Simulation summary

When an added Si atom (bonded to 4 O at 1.61 to 1.66 Å; 1.9 Å into the amorphous HfO2 from the SiO2/HfO2 interface nearest the channel's lower face) at Si on Hf's site (charge 0; 1.9 Å into the amorphous HfO2 from the SiO2/HfO2 interface nearest the channel's lower face) in a stack of HfO2/SiO2 (IL)/Si(001) is calculated with HSE06 ΔSCF (remark: atoms' shifts narrowly missed their lab check; one small model of the interface; includes a wider rearrangement of the stack; the frozen core made Si's shifts 12% too large in test molecules; includes this model's interface dipole), the Si 2p binding energy minus its mean over interior atoms of the silicon without the defect is 3.55 eV.
When a Si atom (bonded to 3 O at 1.65 to 1.67 Å and 1 Si at 2.44 Å; 1.3 Å from the defect's centre; 5.7 Å into the amorphous SiO2 from the interface) at an O vacancy (charge 0; 5.5 Å into the amorphous SiO2 from the interface) in a stack of SiO2 on GaN(1-100) is calculated with PBEsol ΔSCF on HSE06 geometries (remark: atoms' shifts narrowly missed their lab check; one small model of the interface; the frozen core made Si's shifts 12% too large in test molecules), the Si 2p core-level shift with respect to the mean binding energy in the interior of a-SiO2 without the defect is -0.10 eV, the initial-state (IS) core-level shift ΔEIS of Si 2p, with the mean binding energy inside the defect-free amorphous SiO2 taken as zero is 0.35 eV and the total minus initial-state Si 2p BE shift, both measured from the mean line inside the amorphous SiO2 with the defect absent is -0.45 eV.